Computed values

With RPBE, we obtain for a Si dangling bond (backed by three O) near the interface of SiO2 on Si(001) (model 3) (3.6 Å into the amorphous SiO2 from interface 2, total charge 0, reaction: Si• + H2O → Si-OH + H) (remark: one path at one site in one model; the released atom ends up bonded, not free; not checked against measurements) an activation energy of the forward reaction of 0.84 eV. Calculations on a threefold-coordinated Si atom with one dangling bond and three O neighbours, near the interface between SiO2 and Si0.75Ge0.25(001) strained to the Si lattice (3.6 Å into the amorphous SiO2 from interface 2, total charge 0, reaction: Si• + HF → Si-F + H) with RPBE (remark: one path at one site in one model; the released atom ends up bonded, not free; not checked against measurements) yield an activation energy of the forward reaction of 0.92 eV. Calculations on a near-interface Si dangling bond with three C back-bonds at SiO2/4H-SiC(11-20) (0.8 Å into the 4H-SiC from interface 2, total charge 0, reaction: Si-H → bare Si + H in a nearby bond) with RPBE (remark: one path at one site in one model; the bonds that change differ from those named; an end point may not be fully relaxed; a higher saddle may be missing; more than one step, with one saddle converged; the same calculation in HSE06 missed its lab check) yield an activation energy of the forward reaction of 3.93 eV.